DFT results

| compound | symmetry | theory | cell volume per atom [Å³/atom] |
|---|---|---|---|
| EuIr3B2 | P6/mmm | AM05+U | 13.4 |